formula	space group	system	functional	remark	result	expt.
ordered BaW₀.₅Mo₀.₅O₄	I4̄	Cl-on-O substitution (next to 1 W), 1 in 16	PBEsol	doubtful: differences from other cells or methods may come from unequal k-meshes, smearings or other settings	largest spin moment on one atom 0.228 μB	-
kesterite-type Cu₂ZnGeS₄	-	Ga-on-Cu substitution (site 1 of 2), 1 in 8	MACE-MPA-0 (machine-learned potential)	-	substitution energy 0.60 eV	-
(101̄0)-oriented Zn₂Al₇ surface	P3̄1m	12.7 Å film	r2SCAN+D3(BJ)	-	surface energy 1.25 J/m²	-
(110)-oriented chalcopyrite CuGaSe₂ surface	-	4.0 Å film	LDA	-	calculated smallest direct gap 2.007 eV	bulk CuGaSe2 (chalcopyrite, I-42d): band gap 1.67 eV (direct)